Computed values

1. LaB₆ (Pm3̄m): DFT (r2SCAN) unit-cell edge length a 4.152 Å, theoretical density 4.726 g/cm³, average distance from each atom to its closest neighbor 1.859 Å, mean La–neighbor distance (24 nearest neighbors) 3.051 Å; vs experiment: a = 4.157 Å (CaB6 type, single crystal, 298 K, Al-flux grown, X-ray diffraction), density = 4.72 g/cm³ (cubic, CsCl type)
2. Ti₃CN₂ (Immm): PET-OMAD-S (machine-learned potential) E_form -1.67 eV atom⁻¹
3. TaGeC₂ (P6₃mc): r²SCAN+rVV10 (remark: doubtful: it includes the strain energy of another functional's geometry) E_form 0.29 eV atom⁻¹
4. δ′-LiAl3 (Pm-3m), (111) surface, 11.6 Å film: PBE+D3(BJ) density of states within about 0.2 eV of the Fermi energy 0.418 states/eV per atom
5. hexagonal NiTe, neutral vacancy on the Ni sublattice, biaxially strained by +0.5% in the (0001) plane, supercell of 32 atoms, tellurium-rich: DFT-PBE (remark: doubtful: it includes the strain energy of another functional's geometry) E_f -0.21 eV
6. ZnCdHfGeO₆ (R3): DFT (LDA) (remark: doubtful: it includes the strain energy of another functional's geometry) mixing energy relative to Zn₂HfGeO₆ and Cd₂HfGeO₆ in the R3 structure 22.50 meV atom⁻¹
7. Mn2Fe2Co (C2/m), (100) surface, 5.7 Å film: DFT (r2SCAN) density of states within about 0.2 eV of the Fermi energy 0.623 states/eV per atom, spin polarisation near the Fermi level -57.51 %, max. atomic spin moment ms 3.579 μB
8. Pb2ZrTiO6 (Amm2), neutral Pb vacancy, 30-atom cell: DFT-PBEsol mean outward displacement of first-shell atoms from the defect site 0.215 Å, maximum host-atom displacement 0.736 Å
9. GaAlO₃ (R32), N-for-O substitution (site 1 of 2), 1 out of 24: DFT-PBEsol net magnetic moment of the simulation cell (spin only) 1 μB, max. atomic spin moment ms 0.494 μB
10. Mo4SSeTe6 (Pm): DFT (r2SCAN) (remark: doubtful: it includes the strain energy of another functional's geometry) E_form -0.42 eV atom⁻¹
11. ordered Mg₀.₅Cd₀.₅S(112̄0) surface (P3m1), 8.1-Å-thick slab: HSE06@PBE E_vac − E_CBM 3.55 eV
12. ferroelectric LiNbO3 (R3c), (11-20) surface, 10.3 Å film: DFT-PBEsol E_vac − E_CBM 3.86 eV; vs experiment: LiNbO3 (R3c): electron affinity = 1.5 eV